Calculated properties

At the r2SCAN+rVV10 level, KCa2Zn2C6Cl (P3m1) shows a magnetic moment of 0.0 μB/atom.
At the r²SCAN level, the (221) surface of ZrIr2Pt (P4/mmm) shows a γ_surf of 2.7 J m⁻².
According to HSE06, orthorhombic ferric molybdate has a calculated E_g^dir of 3.92 eV.
At the r²SCAN level, TaSb₃O₈ (No. 7) shows a volume of 13 Å3/atom.
At the r2SCAN, with faces that a learned potential relaxed and DFT didn't level, Ba₂SrNiNb₂O₉ (No. 164) shows an energy of formation of a 5 nm nanocrystal based on surface slabs optimised with an ML potential instead of DFT of -2.830 eV per atom.
According to PBEsol, the (041) surface of Ni2PtGa3 (Cmmm) (no spin) has a work function Φ of 4.7 eV.
According to r2SCAN+rVV10, chalcopyrite BeCN₂ has a magnetic moment of 0.0 μB/atom.
At the r²SCAN level, the (0001) surface of BiNi4O8 (R-3m) shows a r2SCAN molecular adsorption energy of H₂ of -0.07 eV.
At the r²SCAN level, Ir2Pt3 (R-3m) shows an elastic shear modulus of 104 GPa and a Young's modulus of 279 GPa.
According to r²SCAN, the (010) surface of Sc₅GeSe₅ (No. 12) has a r2SCAN molecular adsorption energy of NH₃ of -1.11 eV.
At the G₀W₀@r2SCAN level, Ga11N11HF (Pmn21) shows a calculated G₀W₀ quasiparticle band gap of 3.70 eV.
At the r²SCAN level, Li₇SrCo₁₀Al₁₂ (No. 38) shows a weighted surface energy γ̄ (Wulff shape) of 0.66 J m⁻², a Wulff area fraction of the main facet family of 68 %, a Wulff shape flatness of 4.41, an elongation of the Wulff shape of 1 and an energy of formation of a 5 nm nanocrystal of -0.236 eV per atom.
At the r2SCAN+rVV10 level, CsHf₂Te₃Se (No. 166) shows an elastic shear modulus of 17 GPa and a Young's modulus of 42 GPa.
According to r²SCAN, Sc₄NbC₄Br (No. 166) has a volume of 14 Å3/atom.
According to r²SCAN, CaPbMg₁₄Te₁₆ (No. 115) has a signed distance to the hull of all other phases (positive above) of 47 meV/atom.
According to r2SCAN+rVV10, the (01-12) surface of W₃Te₄ (No. 148) has a γ_surf of 0.6 J m⁻².
According to r²SCAN, the (001) surface of MgHf₂TaN₄ (No. 123) has a γ_surf of 1.5 J m⁻².
According to r²SCAN, K₄Ge₃Si₂₀ (No. 223) has an enthalpy of formation of 0.0 eV per atom.
According to r2SCAN+D4, LiZn₂O₂(OH) (No. 36) has a theoretical density of 4.41 g/cc and a signed distance to the hull of all other phases (positive above) of 70 meV/atom.
At the r²SCAN level, Hf₆Pb₃C₄ (No. 187) shows a theoretical density of 12.59 g/cc, a signed distance to the hull of all other phases (positive above) of 32 meV/atom, a cohesive energy of 6.71 eV per atom and a density of states at the Fermi level of 0.40 per eV per atom.
At the HSE06 level, ordered BaHf₀.₂₅Ti₀.₇₅O₃ (No. 107) shows a volume of 13 Å3/atom.
At the r²SCAN level, Mg4Co2Rh5As3P3 (P4/mmm) shows a maximum local magnetic moment of 0.74 μB, a net magnetization of 0.00 T, a magnitude of the spin polarisation of the Fermi-level density of states of 0.00 % and a lowest energy among non-FM spin configurations, referenced to FM of -8 meV per magnetic atom.
According to r2SCAN+rVV10, β-manganese(II) sulfide (No. 216) has an elongation of the Wulff shape of 1, a Wulff shape flatness of 1, a Wulff area fraction of the main facet family of 100 %, a weighted surface energy γ̄ (Wulff shape) of 0.78 J m⁻², an energy of formation of a 5 nm nanocrystal of -0.967 eV per atom and a Wadell sphericity of the Wulff polyhedron of 0.90.
According to r²SCAN, ordered Sm₂Cd₀.₅Zn₀.₅PdO₆ (No. 2) has a volume of 12 Å3/atom.